We ran r2SCAN on the (21-32) surface of CaCu5-type YFe5 in P6/mmm and found that its surface energy is 2.0 J/m2.

We ran r2SCAN+rVV10 on the (111) surface plane of La$_3$ScO in Pm-3m and found that its surface energy is 1.2 J/m2.